Simulation summary

La₃C [R-3m]; MACE-MPA-0 (machine-learned potential); shear modulus (Hill average): 9.94 GPa; Young's modulus (Hill average): 26.79 GPa; elastic constant C11: 64.20 GPa; elastic constant C12: 26.83 GPa; elastic constant C13: 18.74 GPa; elastic constant C33: 30.44 GPa
GaFe₂V [Fm-3m]; PET-OMAD-S (machine-learned potential); shear modulus (Hill average): 118.1 GPa; Young's modulus (Hill average): 302.5 GPa; elastic constant C11: 363.4 GPa; elastic constant C12: 163.4 GPa; elastic constant C44: 131.9 GPa; Poisson's ratio (Hill average): 0.281
Al₂Ga₂N₃P [Cmm2]; PET-OMat-S (machine-learned potential); shear modulus (Hill average): 81.57 GPa; Young's modulus (Hill average): 204.0 GPa; Poisson's ratio (Hill average): 0.251; Vickers hardness (empirical estimate): 12.32 GPa; longitudinal speed of sound in a polycrystal: 7.685 km/s; transverse speed of sound in a polycrystal: 4.433 km/s
AlScSi [Cmcm]; PET-OMat-S (machine-learned potential); shear modulus (Hill average): 65.84 GPa; Young's modulus (Hill average): 160.5 GPa; Poisson's ratio (Hill average): 0.218; longitudinal speed of sound in a polycrystal: 7.577 km/s; transverse speed of sound in a polycrystal: 4.548 km/s; elastic Debye temperature: 578.1 K
Ag₂Pt₃Pd₃ [C2/m]; EAM (force field); shear modulus (Hill average): 58.98 GPa; Young's modulus (Hill average): 162.5 GPa; highest zone-centre vibration of the computed cell: 227.6 cm⁻¹; energy of mixing from Pd3Ag and Pt3Ag in the Cmmm structure: 35.02 meV/atom; Poisson's ratio (Hill average): 0.378; longitudinal speed of sound in a polycrystal: 4.393 km/s
NaIBr₆ [R-3]; vdW-DF-C09; shear modulus (Hill average): 9.91 GPa; Young's modulus (Hill average): 26.29 GPa; elastic constant C11: 44.12 GPa; elastic constant C12: 20.08 GPa; elastic constant C13: 17.16 GPa
GaAgSTe [Cc]; PET-MAD-S 1.6 (machine-learned potential); shear modulus (Hill average): 16.69 GPa; Young's modulus (Hill average): 45.09 GPa; highest zone-centre vibration of the computed cell: 319.7 cm⁻¹; Poisson's ratio (Hill average): 0.351; longitudinal speed of sound in a polycrystal: 3.657 km/s; transverse speed of sound in a polycrystal: 1.752 km/s
CuPt₂W [Pmmm]; PET-OMat-S (machine-learned potential); shear modulus (Hill average): 105.3 GPa; Young's modulus (Hill average): 275.0 GPa; Poisson's ratio (Hill average): 0.306; longitudinal speed of sound in a polycrystal: 4.576 km/s; transverse speed of sound in a polycrystal: 2.420 km/s; elastic Debye temperature: 328.6 K
Zn₄HgTe₅ [I-4]; PET-OMAD-S (machine-learned potential); shear modulus (Hill average): 20.22 GPa; Young's modulus (Hill average): 53.05 GPa; elastic constant C11: 68.93 GPa; elastic constant C12: 32.96 GPa; elastic constant C13: 38.80 GPa; elastic constant C33: 63.78 GPa
Ag₄KCsRb₂Se₄ [C2/m]; DFT-PBEsol; shear modulus (Hill average): 16.60 GPa; Young's modulus (Hill average): 42.41 GPa; Poisson's ratio (Hill average): 0.277; longitudinal speed of sound in a polycrystal: 3.217 km/s; transverse speed of sound in a polycrystal: 1.785 km/s; elastic Debye temperature: 192.8 K
Al₃PAs₂ [Imm2]; PET-OMat-S (machine-learned potential); shear modulus (Hill average): 41.38 GPa; Young's modulus (Hill average): 104.1 GPa; Poisson's ratio (Hill average): 0.258; Vickers hardness (empirical estimate): 6.248 GPa; longitudinal speed of sound in a polycrystal: 6.293 km/s; transverse speed of sound in a polycrystal: 3.593 km/s
In₂ScYN₄ [P-42m]; PET-MAD-S 1.6 (machine-learned potential); shear modulus (Hill average): 42.71 GPa; Young's modulus (Hill average): 115.2 GPa; highest zone-centre vibration of the computed cell: 603.9 cm⁻¹; energy of mixing from YSc3N4 and YIn3N4 in the P-43m structure: -3.426 meV/atom; Poisson's ratio (Hill average): 0.349; longitudinal speed of sound in a polycrystal: 5.822 km/s